Computed values

When a Ru atom (bonded to 7 C, and to 2 Al and 2 Ru of the surface) of intact adsorbed Ru(EtCp)2 on clean (110) surface of RuAl (adsorbed at an areal density of 1.00/nm²) is calculated with RPBE ΔSCF on r2SCAN+rVV10 geometries (remark: its lab check passed, but had no case like this; partly dissociated, with a bond stretched by over 18%; at best metastable, as a reacted form is lower; less sure for a transition metal in a compound), the ΔEB(Ru 3d5/2) relative to the substrate line is 0.96 eV.